crystal & symmetry & case & theory & remark & result \\
\hline
CH7N7O4 & Pc & - & rVV10 & doubtful & mh* (harmonic average over directions) 4.508 m_0 \\
Mn4Si7 & P-4c2 & - & HISS & doubtful & mh* (harmonic average over directions) 1.503 m_0 \\
rhombohedral Zn2HfSiO6 & #146 & - & r2SCAN & doubtful & mh* (harmonic average over directions) 3.879 m_0 \\
rhombohedral Ag3AuS2 & #155 & - & LDA & - & mh* (harmonic average over directions) 0.738 m_0 \\
monoclinic Pb2HgSe2Cl2 & #12 & on the lattice of Pb2HgS2Cl2 & r2SCAN & - & mh* (harmonic average over directions) 0.974 m_0 \\
C6H8O4 & P1 & at 3 GPa & PBEsol+D3(BJ) & doubtful: the cell's symmetry or starting geometry may have kept it from a lower structure & mh* (harmonic average over directions) 4.007 m_0 \\
orthorhombic silver antimony sulfide (AgSbS2) & #62 & +1% biaxial strain in the (010) plane, other dimensions held & r2SCAN & - & mh* (harmonic average over directions) 1.513 m_0; energy relative to the unstrained structure 1.102 meV atom⁻¹; average in-plane stress (tensile positive) 0.790 GPa \\
orthorhombic Na2FeC5N6H4O3 & #58 & -2% biaxial strain in the (001) plane & PBEsol & doubtful & mh* (harmonic average over directions) 5.278 m_0 \\
tetragonal C3H9In & #86 & at 4.5 GPa & LDA & - & mh* (harmonic average over directions) 1.114 m_0 \\
monoclinic C2H6Hg2O6S2 & #15 & at 3 GPa & rVV10 & doubtful & mh* (harmonic average over directions) 2.002 m_0 \\
orthorhombic MgZn4Se4Te & #44 & - & mBJ & doubtful & mh* (harmonic average over directions) 0.528 m_0 \\
tetragonal tin monoxide (SnO) & #87 & -1.2% biaxial strain in the (100) plane & rev-vdW-DF2 & - & mh* (harmonic average over directions) 0.944 m_0; energy relative to the unstrained structure 1.210 meV atom⁻¹; average in-plane stress (tensile positive) -0.609 GPa \\
ZnH12TeO9 & R3 & - & PBEsol & doubtful & mh* (harmonic average over directions) 2.874 m_0 \\
tetragonal Nb2Ir2GaBi & #122 & on the lattice of Nb2Co2GaBi & r2SCAN+rVV10 & doubtful & mh* (harmonic average over directions) 0.416 m_0 \\
rhombohedral SrAl2SnO6 & #155 & - & LDA & doubtful & mh* (harmonic average over directions) 2.217 m_0 \\
bromellite (beryllium oxide) & - & -1.2% uniaxial strain along [1-100] & r2SCAN+rVV10 & - & mh* (harmonic average over directions) 1.179 m_0; energy relative to the unstrained structure 1.410 meV atom⁻¹; σ (uniaxial, tension positive) -5.047 GPa \\